With ωB97M-V/SMD//B3LYP-D4 with no outer waters, we obtain for [Te(C2H3O2)(OH)3(H2O)] dissolved in water (distorted square pyramidal, singlet, ligand bound by 1 carboxyl O; ligand, in any protonation state: acetate) a WBI(Te–O_carboxyl) of 0.26, a lowest Te–OH WBI of 0.69, a largest Te–O(hydroxo) Wiberg bond index of 0.80 and a Wiberg bond index (WBI) of the Te–water bond of 0.10.